Computed values

Formula	Symmetry	System	Theory	Remark	ΔV/V [%]
Ag2CuSn	P3m1	at 10 GPa	GGA-PBE	-	-9.687
TeI2	P42/mnm	at 1 GPa	PBE+D3(BJ)	-	-7.412
AlGaCO	P3m1	P = 10 GPa	GGA-PBEsol	-	-5.968
YCl3 (yttrium trichloride)	P6_3/m	P = 2 GPa	r²SCAN	-	-5.295
Pb2ScSbO6	P4/mmm	P = 6 GPa	GGA-PBE	-	-3.819
ZrPbO2Se	P4/mmm	P = 6 GPa	GGA-PBEsol	-	-5.029
MnNiAsBr	P3m1	at 4 GPa	GGA-PBEsol	-	-5.903
Al4ScBN6	P3m1	P = 4.5 GPa	GGA-PBEsol	-	-2.195
NiCuIn	P3m1	at 10 GPa	GGA-PBEsol	-	-6.098
CdSnO2	P4mm	P = 6 GPa	PBE+D3(BJ)	-	-12.91
ScNaO2	I4_1/amd	P = 1.5 GPa	GGA-PBEsol	-	-1.196
Pb3AsPO8	R3m	at 4 GPa	LDA	-	-3.653
Hf3Zr2O10	R-3m	at 16 GPa	GGA-PBEsol	-	-5.245
PbSi7C4Ge4	P3m1	at 7.5 GPa	GGA-PBEsol	-	-7.678
YNi2B2C (yttrium nickel borocarbide)	I4/mmm	P = 5 GPa	GGA-PBE	-	-2.503
Si7C6Ge	R3m	P = 1.5 GPa	rev-vdW-DF2	-	-1.106
1T-TiSe2	P-3m1	at 6 GPa	r2SCAN+D3(BJ)	-	-10.73
TlGeN2	P6_3/mmc	P = 1.5 GPa	GGA-PBEsol	-	-3.038
SnPbSTe	P4/mmm	P = 3 GPa	r²SCAN	-	-5.397
ZrWO5	I4mm	at 2.5 GPa	LDA	-	-1.836
RuFe7	P-6m2	P = 8 GPa	r²SCAN	doubtful	-2.332
WHfS3Te	P3m1	at 1 GPa	r2SCAN+D3(BJ)	-	-2.467
GaSb (gallium(III) antimonide)	P4/mmm	P = 1.5 GPa	GGA-PBEsol	-	-2.460
Cd2STe	R3m	P = 1.5 GPa	GGA-PBEsol	-	-2.837